{"formula": "Ga on Hf's site near the interface of amorphous HfO2 on amorphous In3GaZn2O8", "case": "2.0 Å into the amorphous HfO2 from interface 2, at a site bonded to 7 O", "xc": "HISS", "remark": "one site in one model; shallow levels aren't counted", "stable charge state q at EF = EV (amorphous In3GaZn2O8) [e]": 1, "thermodynamically stable charge state for EF at the a-In3GaZn2O8 CBM [e]": -1}
{"formula": "N substituting for O near the a-Al2O3/a-In3GaZn2O8 interface", "case": "d_int = 0.1 Å (in a-In3GaZn2O8, from interface #1)", "xc": "r²SCAN", "remark": "one site in one model; shallow levels aren't counted; includes a wider rearrangement of the stack; a more oxidized form may be more stable; its depth differs with its charge", "stable charge state q at EF = EV (amorphous In3GaZn2O8) [e]": 5, "thermodynamically stable charge state for EF at the a-In3GaZn2O8 CBM [e]": -1}